Calculated properties

r²SCAN run on amorphous InGaZnO_x (In/Ga/Zn molar ratio 2/1/3), Zn atom (bonded to 5 O at 1.93 to 2.31 Å), defect-free, quenched sample 3 (remark: such values missed their lab check; a learned potential made the glass; the sign means little, as η is near 1) finished: C_Q(⁶⁷Zn) = 24.0 MHz, EFG asymmetry parameter η = 0.97
r²SCAN run on hexagonal Ta5N6 (P63/mcm, hexagonal), interstitial W diffusion (remark: not checked against measurements; the ideal crystal is unstable in this method; a lower path may be missing; may be a little too low, as the path may rely on the cell's periodic images) finished: activation energy for migration within the (001) plane = 3.99 eV, upper bound on the migration barrier for three-dimensional diffusion = 6.24 eV, highest saddle-point energy along the W diffusion path relative to bulk W = 7.54 eV
rev-vdW-DF2 run on α-cristobalite SiO2(101) with 4.9 single silanols per nm², band of the Hf-Cl stretch of Cl bonded to Hf (2 modes per cell) at the reacting site after the step O-HfCl3* + H2O2 → O-HfCl2(OOH)* + HCl (earlier: HfCl4 binds at O-H and loses Cl as HCl), 1.6 nm² cell (remark: not checked against measurements; the product may have lower forms; less sure, as it couples to atoms that were held) finished: IR intensity per cell from the dynamic dipole normal to the surface = 41 km/mol
GGA-PBEsol run on layered hexagonal (held flat) Al0.75Sc0.25N with Si on 6.25% of the cation sites and compensating vacancies on 2.08% of the cation sites, clamped to the wurtzite phase's (0001) plane at -1% biaxial strain, one quasi-random Al32Sc12Si3N48 cell (remark: not checked against measurements) finished: energy referenced to the wurtzite film = 307.2 meV per formula unit
r2SCAN+rVV10 run on bare monoclinic HfO2(-111), reaction SiH3(NSi2H6) → SiH3* + NSi2H6* (dissociative adsorption), 1.31 nm² cell (remark: charges from the smooth valence density) finished: effective Bader charge at the TS geometry of the Hf atom taking part in the reaction = 2.65 e, effective Bader charge at the TS geometry of the O atom taking part in the reaction = -1.43 e, effective Bader charge at the TS geometry of the Si atom taking part in the reaction = 2.81 e, effective Bader charge at the TS geometry of the N atom taking part in the reaction = -2.23 e
LAK on r2SCAN geometries run on amorphous InGaZnO_x (In/Ga/Zn molar ratio 10/1/1), In atom (bonded to 5 O; 3.40 Å from the defect) at an O vacancy with one H 2.3 Å away (charge -1; as H on metal; the missing O was bonded to 3 In; the metals nearest to the vacant site are In at 1.5 Å, In at 1.9 Å, In at 2.3 Å, In at 3.1 Å and In at 3.5 Å) (remark: such values missed their lab check, which had only other elements; a learned potential made the glass; it may ionize in a larger cell; metals trap two of the electrons, and in HSE06 such forms are almost never as stable as charge +1) finished: ¹¹⁵In quadrupolar coupling constant C_Q = 134 MHz
PBEsol on HSE06 geometries run on wurtzite AlN (P63mc), Hf on Al's site next to Zr on Al's site, charge 0, spin 1, about Cs symmetry, nucleus: Al with 4 N at 1.82 to 1.90 Å, 3.22 Å from the atom with the most spin, mean of 2 alike (remark: the ground state is unsure; the isotropic part lacks core polarization) finished: ²⁷Al Fermi contact coupling A_iso = 14.9 MHz, b(²⁷Al) = (A_∥ − A_iso)/2 = 0.94 MHz
r2SCAN+rVV10 with HSE06 band edges run on tetragonal ordered Mg0.5Zn0.5Se (P-4m2, tetragonal), Mo interstitial (Mo_i), an ordered alloy (remark: a lower state may be missing; such peaks were too low in GaN) finished: emission maximum assuming radiative hole capture by a center of charge +1 = 1.23 eV
r2SCAN+rVV10 run on rutile TiO2 supercell (8 formula units) containing 1 oxygen vacancy and 2 Y substituting for Ti, lowest arrangement found, (110) film clamped to the lattice of RuO2, space group Cm (remark: not checked against measurements; the rutile cell may be better seen as another phase, as it has trigonal-prismatic sites; the rutile cell is partly reconstructed; for one orientation of the dopants; the film keeps a shear from its dopants' order) finished: in-plane strain imposed via the basal lattice parameter (positive = tensile) = -5.73 %, film in-plane strain set through cell parameter c (positive in tension) = -0.98 %
HSE06 on r2SCAN geometries run on amorphous oxide of In and Zn in the atomic ratio 1:3, Zn atom (bonded to 4 O at 1.93 to 2.10 Å), defect-free, quenched sample 6 (remark: such values missed their lab check; a learned potential made the glass) finished: C_Q(⁶⁷Zn) = 22.7 MHz
optB88-vdW//rev-vdW-DF2 run on reaction 2 MoOCl4(g) + 4 NH3(g) → Mo2N(s) + 3/2 N2(g) + 8 HCl(g) + 2 H2O(g) (remark: this method missed its lab check, putting depositions too far uphill) finished: ΔE_rxn (electronic) = 4.27 eV, Δ_rG at 200 °C, p_i = 1 bar for every gas = -0.06 eV, Δ_rG at 300 °C, p_i = 1 bar for every gas = -0.78 eV, Δ_rG at 400 °C, p_i = 1 bar for every gas = -1.51 eV
r²SCAN run on amorphous Ga-Zn oxide (Ga:Zn = 2:1), O atom (bonded to 3 Ga; 3.63 Å from the defect) at interstitial H (charge +1; as a hydroxyl; nearest metals Ga at 2.4 Å, Ga at 2.5 Å, Zn at 2.5 Å, Ga at 2.6 Å and Ga at 3.4 Å) (remark: such values missed their lab check; a learned potential made the glass; includes a lasting rearrangement of the glass) finished: ¹⁷O NMR quadrupolar coupling parameter C_Q = 5.68 MHz, EFG asymmetry parameter η = 0.12
DD-PBE0 on HSE06 geometries run on GaN, Al–Be complex (Al_Ga–Be_Ga), charge 0, spin 1/2, about Cs symmetry, nucleus: N with 4 Ga at 1.95 Å, 2.99 Å from the atom with the most spin, mean of 2 alike finished: a_iso(¹⁴N) = 3.40 MHz, axial part b of the ¹⁴N hyperfine interaction (A∥ = a_iso + 2b) = 2.59 MHz, quadrupolar coupling constant C_Q for nitrogen-14 = 0.23 MHz, Voronoi spin population of the atom = 0.045 electrons
RPBE//r2SCAN+rVV10 run on N-adsorbed Ir(100) (θ = 10.2 N/nm², initially adsorbate-free surface), reaction NH3(g) → N(surface) + 3/2 H2(g), 1.18 nm² cell (remark: r2SCAN+rVV10 missed its lab check; a rebuilt layer, which a real surface needn't reach) finished: average reaction energy from zero to this coverage = 1.34 eV
HSE run on an O vacancy near the interface of amorphous Al2O3 on ZnO(11-20), 4.2 Å into the amorphous Al2O3 from interface 1, at a site bonded to 3 Al (remark: one site in one model) finished: net spin polarization N↑ − N↓ in charge state +1 = 1 μ_B, shortest distance between Al atoms on opposite sides of the vacancy, charge state +1 = 3.13 angstrom, maximum Hirshfeld spin moment on a single atom (Al), charge state +1 = 0.32 μ_B
HISS run on O vacancy near an interface of the HfO2/SiO2/Si(001) stack, 0.1 Å into the amorphous HfO2 from interface 3, the second interface of SiO2 with HfO2, at a site bonded to 2 Hf + 1 Si, Fermi level at the VBM of Si, against O2 molecules (remark: one site in one model; not checked against measurements) finished: formation energy of the defect with charge q = +1 = 6.75 eV, formation energy of the defect with charge q = 0 = 5.92 eV
rev-vdW-DF2 run on Cu(dmap)2 adsorbed on Al-terminated θ-CuAl2(001) precovered with 2.7 C2H5 per nm², 1.83 nm² cell, dmap: 1-dimethylamino-2-propoxide (remark: this method missed its lab check on clean surfaces; the surface itself rearranges; an adsorbed state may be short-lived; a bond is so stretched that an adsorbate may be little more than its pieces) finished: change in E_ads with respect to the pristine surface (positive = less strongly bound) = 0.09 eV
GGA-PBEsol run on a single Mo adatom on Al(111) with Pb in a quarter of its top layer (remark: the same calculation in r2SCAN+rVV10 missed its lab check on metal adatoms; the adatom is metastable, as it's lower once it enters or rearranges the surface; functionals disagree on its spin; the added element's arrangement is assumed) finished: atomic adsorption energy with respect to the isolated atom (negative means binding) = -4.549 eV
r²SCAN run on In2O3 (amorphous), O atom (bonded to 4 In; 2.85 Å from the defect) at interstitial H (charge -1; as H on metal; nearest metals In at 2.1 Å, In at 2.2 Å, In at 2.4 Å, In at 2.5 Å and In at 3.2 Å) (remark: such values missed their lab check; a learned potential made the glass; usually not the lowest form at this charge; includes a lasting rearrangement of the glass) finished: ¹⁷O NMR quadrupolar coupling parameter C_Q = 1.84 MHz, EFG asymmetry parameter η = 0.65
HSE06 ΔSCF run on amorphous InGaZnO4 capped with amorphous Al2O3, O atom (bonded to 1 N at 1.31 Å and 1 Al at 1.80 Å with an angle of 125°; bonded to the added N; 2.8 Å into the amorphous Al2O3 from the interface) at an O vacancy with added N (charge +4; spin moment 1 μB; 1.5 Å into the amorphous Al2O3 from the interface) in a stack (remark: atoms' shifts narrowly missed their lab check; one small model of the interface; the mean of any spin-split line; includes a wider rearrangement of the stack; an unsure alignment; atoms move off their sites) finished: O 1s core-level shift (CLS) referenced to the same atom in the defect-free cell = 2.46 eV
PBEsol on r2SCAN geometries run on cubic TaC (Fm-3m, cubic), Fe interstitial (Fe_i) (remark: not checked against measurements) finished: solution energy of Fe relative to bulk Fe = 5.10 eV
GGA-PBEsol run on amorphous InGaZnO4 slab bearing 6.9 OH per square nanometer of surface, band of the scissor of CH2 bonded to C and O (3 modes per cell) at the reacting site after the step O-H* + Si(OEt)4 → O-Si(OEt)3* + EtOH, 1.2 nm² cell (remark: not checked against measurements; one small patch, and a learned potential made the glass; the product may have lower forms; rough, from few k-points) finished: total in-plane IR intensity per cell (both components added) = 16 km/mol
DD-PBE0 + transition-state theory with r2SCAN prefactors run on H_i in a-In-Hf-O (In:Hf = 5:1), mean over samples (remark: a learned potential made the glass; the activation energy is too high, to judge by measurements on In-Ga-Zn oxides) finished: log₁₀(D / cm² s⁻¹) at 100 °C for E_F = E_CBM, including trapping at q = -1 = -18.4, log₁₀(D / cm² s⁻¹) at 200 °C for E_F = E_CBM, including trapping at q = -1 = -14.8, log₁₀(D / cm² s⁻¹) at 300 °C for E_F = E_CBM, including trapping at q = -1 = -12.4, log₁₀(D / cm² s⁻¹) at 400 °C for E_F = E_CBM, including trapping at q = -1 = -10.7
RPBE//rev-vdW-DF2 run on the reaction Mo(CH2CHCH2)Cp(CO)2* → Mo(cyclo[CCHCHCHCH])(CH2CHCH2)(CO)2* + H* on Mo(321) precovered with 6.6 CO per nm², 1.67 nm² cell (remark: an adsorbate's ring lies on the surface, and has nearly left its metal; the barrier may be far too high, as the path may not begin at the reactant's lowest pose; the barrier may be too low, as DFT didn't follow the whole path) finished: intrinsic activation energy of the surface step, from the adsorbed reactant = 1.45 eV
RPBE run on Si-site Cl substitution at the coincidence interface joining Pnma NiSi(010) to Ta-terminated WC-type TaN(0001), one solute atom per 1.42 nm², matched at 5:19 surface cells, rotated by 7.4°, TaN strained by 3.5% and -3% (remark: the same calculation in r2SCAN missed its lab check; an idealized interface, with no sites tried inside the TaN; the conductor would break within itself first) finished: Rice-Wang ΔW_sep per solute, solute retained on the cleaved TaN surface (< 0 embrittling) = -4.27 eV
GGA-PBEsol run on individual tungsten adatom on a two-monolayer pseudomorphic palladium film on Cu(100) (remark: not checked against measurements; the adatom is metastable, as it's lower once it enters or rearranges the surface; it may sink or react before it hops; the adatom is partly embedded, or the surface buckles under it; the added element's arrangement is assumed) finished: minimum activation energy for surface diffusion by hopping = 0.879 eV
r²SCAN run on amorphous Ga-Zn oxide (Ga:Zn = 5:1), H atom (of a hydroxyl; nearest O at 0.973 and 2.10 Å; its O has Ga at 1.90 Å (which has 4 O), Ga at 1.91 Å (4 O)) at an O vacancy holding two H (charge +2; as one H on metal and a hydroxyl; the missing O was bonded to 2 Ga and 1 Zn; nearest metals Ga at 1.8 Å, Ga at 2.1 Å, Zn at 2.5 Å, Ga at 2.9 Å and Ga at 3.1 Å) (remark: such values missed their lab check, which had only other elements; a learned potential made the glass) finished: ²H C_Q = 0.273 MHz, EFG asymmetry parameter η = 0.09
rev-vdW-DF2 run on NiSi(010) surface step SiCl2CH3(ad) → SiClCH3(ad) + Cl(ad) (Ni/Si-terminated, cell edges b < a < c) (remark: not checked against measurements) finished: reaction energy with each species adsorbed separately = -0.59 eV
G0W0@ωB97X-D3(BJ)//ωB97X-D3(BJ) run on gaseous Ti(MeCp)Cl3, name: trichloro(methylcyclopentadienyl)titanium (remark: not checked against measurements) finished: binding energy of occupied level 19, counted from the highest, with levels of like energy grouped = 24.1 eV, binding energy of occupied level 20, counted from the highest, with levels of like energy grouped = 24.2 eV, binding energy of occupied level 21, counted from the highest, with levels of like energy grouped = 24.6 eV, binding energy of occupied level 22, counted from the highest, with levels of like energy grouped = 28.2 eV
DD-PBE0 on HSE06 geometries run on β-Ga2O3 (C2/m), Mg on Ga's site next to S on O's site, charge 0, spin 1/2, on the O site with 3 Ga at a mean 1.91 Å and the Ga site with 6 O at a mean 2.00 Å, about C1 symmetry, nucleus: Ga with 4 O at 1.82 to 1.88 Å, 2.89 Å from the atom with the most spin (remark: this charge is never the stable one) finished: ⁶⁹Ga quadrupole coupling constant = 17.2 MHz, Voronoi spin population of the atom = -0.004 electrons
r2SCAN ΔSCF on r2SCAN+rVV10 geometries run on amorphous Al2O3 with 7.2 OH per nm², C atom (bonded to 3 F and C; one of 2 alike) of intact adsorbed hexafluoroacetylacetone (enol), coverage 0.90 per nm² (remark: not checked against measurements; one small patch, and a learned potential made the glass; the surface is metastable, as it has a lower form; less sure, as electrons probably drifted into a level that the hole pulls down) finished: C 1s BE shift relative to the free Hhfac molecule (C bonded to 3 F and C), 2-atom average = -0.98 eV, final-state (screening) part of the C 1s shift (relative to C bonded to 3 F and C in gaseous Hhfac, a mean over 2 such atoms) = -0.78 eV
rev-vdW-DF2 run on Ru(EtCp)(dmpd) adsorbed on Ru(10-15) precovered with 5.9 CO per nm², 1.69 nm² cell, dmpd: 2,4-dimethylpentadienyl (remark: this method missed its lab check on clean surfaces) finished: E_ad (negative = bound) = -3.83 eV, change in E_ads with respect to the pristine surface (positive = less strongly bound) = 0.30 eV